First-principles data

ωB97M-V/SMD//B3LYP-D4 predicts that Si–Si bond rupture on H₂O attack in aqueous medium (silicon represented by the cluster SiF3–SiH2OH) (in neat water with 3 additional explicit waters, associative route) (remark: this method missed its lab check) has a ΔE_el(separated reactants → reactant complex) of -38.8 kJ mol⁻¹, a ΔE_elec of TS1 (Si–O formation, H transfer) vs. separated reactants of -19.1 kJ mol⁻¹, an electronic energy ΔE of the first intermediate (an adduct) with the separated reactants as zero of -50.7 kJ mol⁻¹, a TS2 electronic energy referenced to the free reactants (Si-Si bond-breaking step) of 34.7 kJ mol⁻¹, a ΔE_el(separated reactants → IM2, bond broken and new group on the central atom) of 23.8 kJ mol⁻¹ and a ΔE‡ of TS3 for 2 H transfers, measured from the separated reactants of 37.6 kJ mol⁻¹.
HSE06-D3(BJ)//r2SCAN+rVV10 predicts that the etch step (*Si)2(*SiI)SiI + F2(g) → (*Si)2SiIF + *SiIF (F2 breaking the Si-Si dimer bond) on Si(100)-(2×1), with one I on each dimer atom (1.18 nm² cell) (remark: includes the strain of a crowded layer; its k-points omit Γ, so the gap may be too wide) has a calculated electronic gap of the starting thin slab model, counting surface states of 1.85 eV, an E_HOMO (slab, before reaction, vs. vacuum) of -5.84 eV and an E_LUMO − E_vac of the slab before reaction of -3.99 eV.
r2SCAN+rVV10 gives a free-standing (110) slab of tetragonal (P42/nmc) HfO2 with 8 cation layers (Miller indices referred to a 3.6 × 3.6 × 5.2 Å cell, clean surface) (remark: not checked against measurements; it may have no barrier to the lower form; only metastable) an average bond distance in metal layer 1 counting from the face with the higher vacuum energy of 2.058 Å, an average bond distance in metal layer 2 counting from the face with the higher vacuum energy of 2.125 Å, an average bond distance in metal layer 3 counting from the face with the higher vacuum energy of 2.143 Å, an average bond distance in metal layer 4 counting from the face with the higher vacuum energy of 2.138 Å, an average bond distance in metal layer 5 counting from the face with the higher vacuum energy of 2.144 Å and an average bond distance in metal layer 6 counting from the face with the higher vacuum energy of 2.139 Å.
harmonic transition-state theory on r2SCAN+rVV10//rev-vdW-DF2 gives O transfer from IrO(chd)* to the Ir(100) surface, forming Ir(chd)* (chd: 1,3-cyclohexadiene) (remark: the same calculation in rev-vdW-DF2 missed its lab check on barriers) a log₁₀ of the forward rate constant k_f (s⁻¹) at 200 °C of 6.2, a log₁₀ of the forward rate constant k_f (s⁻¹) at 300 °C of 7.4, a log₁₀ of the forward rate constant k_f (s⁻¹) at 400 °C of 8.2 and a log10 of the reverse rate constant in s⁻¹ at 300 °C, per site at unit coverages of 5.1.
rev-vdW-DF2 gives the band of the O-H stretch of OH bonded to Al (one mode per cell) at the reacting site after the step O-H* + HfCl4 → O-HfCl3* + HCl on hydroxylated α-Al2O3(1-102) surface with 4.1 terminal and 4.1 bridging OH groups per nm² (cell covering 1.2 square nanometres) (remark: not checked against measurements; the product may have lower forms) an IR intensity per cell with the field normal to the surface of 13 km/mol.
HSE06 on r2SCAN geometries gives an O atom (bonded to 2 Ga and 1 Zn; 2.84 Å from the defect) at an O vacancy (charge +2; the missing O was bonded to 1 Ga and 2 Zn; nearest metals Ga at 2.3 Å, Zn at 2.4 Å, Zn at 2.9 Å, Ga at 2.9 Å and Ga at 3.1 Å) in gallium zinc oxide (amorphous, 1 Ga per 1 Zn) (remark: such values missed their lab check; a learned potential made the glass) a C_Q (e²qQ/h) of ¹⁷O of 4.90 MHz.
LAK on r2SCAN geometries gives an O atom (bonded to 4 In at 2.07 to 2.28 Å) in indium gallium oxide (amorphous, 2 In per 1 Ga) (pristine, quenched model 6) (remark: such values missed their lab check; a learned potential made the glass) a C_Q (e²qQ/h) of ¹⁷O of -2.98 MHz.
optB88-vdW//rev-vdW-DF2 predicts that RuCl4 adsorbed on Ru(0001) precovered with 9.8 O per nm² (1.02 nm² cell) (remark: the same calculation in rev-vdW-DF2 missed its lab check on clean surfaces; it may split as it lands) has a coverage-induced change in adsorption energy from the clean surface (positive if weaker) of 3.52 eV.
PBE0-D3(BJ) on r2SCAN+rVV10 geometries gives the reaction Si-O + HBr → Si-Br + H-O of one molecule with one Si-O bond in glassy Hf2Si2O5N2 (site-averaged over 3 representative bonds) (remark: the same calculation in r2SCAN+rVV10 missed its lab check on reaction energies; a learned potential made the glass; the search is unsure in glasses with a metal; many such bonds gave no path; at some sites the attacked bond doesn't fully break) a ΔE_rxn (vs. free molecule + empty glass, negative = favourable) of 0.78 eV.
hybrid DFT (HSE06) gives the lithium–tin complex (Li_{Ga}–Sn_{Ga}) in monoclinic Ga2O3 (charge +1, spin 1, on the Ga site with 4 O at a mean 1.84 Å and the Ga site with 6 O at a mean 2.00 Å, about Cs symmetry, nucleus: Li with 4 O at 1.83 to 1.93 Å, part of the defect, 1.93 Å from the atom with the most spin) a ⁷Li isotropic hyperfine coupling constant of -3.47 MHz, a ⁷Li dipolar hyperfine coupling T (A∥ = a_iso + 2T) of -1.26 MHz, a quadrupole coupling constant χ(⁷Li) of 0.25 MHz, an EFG asymmetry parameter η of 0.37, a site spin magnetisation (Voronoi-cell integration) of -0.007 electrons and an integrated s spin density inside the atomic PAW sphere of -0.001 electrons.
DFT (r2SCAN) gives a Ga atom (bonded to 5 O; to 4 O without the defect; 2.40 Å from the defect) at interstitial H (charge -1; as a hydroxyl; nearest metals Ga at 2.4 Å, Zn at 2.7 Å, Ga at 2.7 Å, Ga at 3.0 Å and Zn at 3.1 Å) in gallium zinc oxide (amorphous, 2 Ga per 1 Zn) (remark: not checked against measurements; a learned potential made the glass; metals trap two of the electrons; without the cell's charged background, about 0.2 eV higher per unit of positive charge; with the core hole its sign may differ) an initial-state chemical shift of the Ga 1s binding energy from its mean in the defect-free film of -0.58 eV and a Ga 1s binding energy shift in the initial-state approximation, relative to the same atom without the defect of -0.55 eV.
RPBE on rescaled r2SCAN geometries gives a free-standing 0.61 nm thick (001) film of PdSi (Pnma) (8-atomic-layer slab, both surfaces Si-terminated, unrelaxed spacing of 0.73 Å to the subsurface Pd layer, T = 300 K, transport along [010]) (remark: not checked against measurements) a conductance per unit width in the ballistic limit of 6.34 G₀/nm, a ballistic conductance normalised to cross-sectional area of 0.791 ×10¹⁵ S/m², a ratio of ballistic conductance per cross-sectional area to that of the bulk of 1.63 and a ratio of electrical conductivity to that of the bulk for a common constant relaxation time of 1.38.
HSE06-D3(BJ)//r2SCAN+rVV10 gives the etch step (*Ge)2(*GeH)Ge(SH) + HF(g) → (*Ge)2GeF(SH) + *GeH2 (HF breaking the Ge-Ge dimer bond) on (2×1)-reconstructed Ge(100) with SH/H-capped dimers (one of each per dimer), every SH on the same side of the row (site Ge, bonds at the start: S 2.26 Å, Ge 2.45 Å, Ge 2.46 Å, Ge 2.50 Å, 1.28 nm² cell) (remark: r2SCAN+rVV10 missed its lab check on barriers) a ΔE‡ relative to the adsorbed state of 1.67 eV, an energy of the TS referenced to the separated reactants of 1.23 eV and a reverse activation energy of 1.47 eV.
DFT (r2SCAN) gives the aluminum–fluorine complex (Al_{Si}–F_{O}) in zircon-type HfSiO4 (net charge 0 e) (remark: such values missed their lab check) an O 1s E_B(defective) − E_B(pristine) in the initial-state picture for an atom 4.1 Å from the defect centre of -0.05 eV and an O 1s E_B(defective) − E_B(pristine) in the initial-state picture for an atom 4.9 Å from the defect centre of 0.29 eV.
PBEsol on HSE06 geometries predicts that the boron–boron complex (B_{Mg}–B_{Mg}) in periclase (MgO) (charge +1, spin 1/2, about C2 symmetry, nucleus: B with 3 O at 1.43 to 1.49 Å, 1 B at 1.82 Å and 3 Mg at 2.43 to 2.44 Å, part of the defect and with the most spin, mean of 2 alike) (remark: this charge is never the stable one) has an a_iso(¹¹B) of 166 MHz, a ¹¹B anisotropic hyperfine constant b (A∥ = a + 2b) of 25.8 MHz, a ¹¹B quadrupolar coupling constant C_Q of -0.51 MHz and a site spin magnetisation (Voronoi-cell integration) of 0.276 electrons.
RPBE ΔSCF on r2SCAN+rVV10 geometries predicts that a surface Ti atom (bonded to 6 Si, and to C of the adsorbate; 0.1 Å above the adsorbate-free surface's top heavy atom) beside reacted Mo(CO)6 (split into C6MoO5 (on Si and Ti) and O (on Si and Ti)) on clean C54 TiSi2(001) surface (surface coverage 0.64 nm⁻²) (remark: its lab check passed, but had no case like this; the thin slab distorts; the surface is metastable, as it has a lower form; other products may be lower) has a binding energy offset of the titanium 2p3/2 photoemission peak from the substrate's own peak of 0.65 eV.
r2SCAN+rVV10//rev-vdW-DF2 gives Mo(N(CH3)2)4 adsorbed on Mo(110) precovered with 14.3 Al per nm² (1.75 nm² cell) (remark: the same calculation in rev-vdW-DF2 missed its lab check on clean surfaces) an energy of adsorption (negative = exothermic) of -1.09 eV.
PBEsol ΔSCF on r2SCAN+rVV10 geometries predicts that a surface Zr atom (bonded to 6 O, and to N of the adsorbate; 0.9 Å below the adsorbate-free surface's top heavy atom; one of 2 alike) beside intact adsorbed Ti(NMe2)4 on bare monoclinic ZrO2(-111) (coverage 0.75 per nm²) (remark: its lab check passed, but had no case like this; less sure for a transition metal in a compound) has a binding energy offset of the zirconium 3d5/2 photoemission peak from the substrate's own peak of -0.31 eV.
PBEsol ΔSCF on r2SCAN+rVV10 geometries predicts that an N atom (in C2H6NSb; bonded to 2 C and Sb) of the adsorbed product of the step O-H* + O-Sb(NMe2)2* → (O)2Sb(NMe2)* + HNMe2 (earlier: Sb(NMe2)3 binds at O-H and loses NMe2 as HNMe2) on amorphous SiO2 with 4.1 OH per nm² (coverage 0.69 per nm²) (remark: not checked against measurements; one small patch, and a learned potential made the glass; the surface is metastable, as it has a lower form; the product may have lower forms; less sure, as electrons probably drifted into a level that the hole pulls down) has a core-level N 1s binding-energy shift (relative to N bonded to 2 C and Sb in gaseous Sb(NMe2)3) of 0.54 eV.
ωB97X-D3(BJ) gives the bimolecular gas-phase abstraction step Br + Al(C2H5)3 → Al(C2H4)(C2H5)2 + HBr an activation entropy at 298 K and 1 bar relative to the separated reactants on the doublet surface of -140.6 J/(mol K) and a zero-point vibrational energy contribution to the enthalpy of activation from separated reactants along the doublet path of -12.0 kJ mol⁻¹.
HSE06 on r2SCAN geometries gives an O atom (bonded to 1 In, 1 Ga and 2 Zn; 3.16 Å from the defect) at an O vacancy holding one H (charge +1; as H on metal; the missing O was bonded to 2 In and 1 Ga; nearest metals In at 2.1 Å, In at 2.3 Å, Ga at 2.7 Å, Zn at 3.0 Å and Ga at 3.2 Å) in amorphous indium gallium zinc oxide with an atomic ratio of In:Ga:Zn = 2:1:3 (remark: such values missed their lab check; a learned potential made the glass; includes a lasting rearrangement of the glass; the sign means little, as η is near 1) a C_Q (e²qQ/h) of ¹⁷O of 2.81 MHz.
rev-vdW-DF2 predicts that NO on aluminum-terminated D0₂₃-structured ZrAl3(110) (remark: some starts fell apart, so it may be short-lived) has a ZPE change on adsorption of 0.06 eV, a Bader charge on the adsorbate (net) of -2.33 e, an adsorption-induced work function shift Δφ for a surface area of 1.47 nm² per adsorbate of 0.02 eV and a highest harmonic wavenumber of the adsorbate of 762 cm^-1.
BEEF-vdW on rev-vdW-DF2 geometries gives an ordered monolayer of the carboxylic acid C9H18O2 (R-COOH → RCOO* + H*, R = octyl, H* on a surface anion) on bare tetragonal SrTiO3(001), SrO-ended (4.95 molecules per nm², 3 per cell) (remark: this kind of calculation missed its lab check; such changes were mostly too negative) a WF shift vs. uncoated substrate (flat-band vacuum-level step) of 2.14 eV.
PBEsol on HSE06 geometries predicts that the hafnium–vacancy complex (Hf_{Si}–V_{N}) in β-Si3N4 (P6_3/m) (charge 0, spin 1/2, on the N site with 3 Si at a mean 1.73 Å, about Cs symmetry, nucleus: N with 2 Si at 1.71 Å and 1 Hf at 2.07 Å, 2.07 Å from the atom with the most spin) has a ¹⁴N isotropic hyperfine coupling constant of 0.14 MHz, a nitrogen-14 anisotropic hyperfine parameter (A∥ − a)/2 of 2.52 MHz and a site spin magnetisation (Voronoi-cell integration) of 0.057 electrons.